[LDA] O3-sodium cobalt oxide (R-3m, rhombohedral), +1% (0001) biaxial strain, out-of-plane dimension fixed: electron effective mass = 1.05 electron masses
[r2SCAN] A15 Mo3Al (Pm-3n, cubic): volume = 15.1 Å³ per atom
[PBEsol] VZrTiN3 (I4mm, tetragonal): density of states within about 0.2 eV of the Fermi level = 0.550 states/eV per atom, shear modulus (Hill average) = 157.0 GPa, Young's modulus (Hill average) = 396.5 GPa, elastic constant C11 = 511.3 GPa, elastic constant C12 = 233.8 GPa, elastic constant C13 = 128.1 GPa
[PBEsol] A7 antimony, +1% (0001) biaxial strain: lattice constant a = 4.365 Å, lattice constant c = 10.96 Å, density = 6.706 g/cm³, mean distance to the nearest neighbour = 2.937 Å, shortest distance from Sb to its first shell of neighbours = 2.937 Å, longest distance from Sb to its first shell of neighbours = 3.311 Å; vs lab value: unstrained Sb (A7, R-3m): a = 4.307, c = 11.273 Å (299 K); unstrained Sb (α (rhombohedral), R-3m): density 6.697 g/cm³ (299 K)